formula & space group & system & functional & E$_{vac}$ − E$_{F}$ [eV] \\
\hline
hexagonal AlB$_{2}$ (aluminum diboride) & P6/mmm, hexagonal & (11$\bar{2}$0) facet, thickness t = 7.5 Å & DFT-PBE & 4.78 \\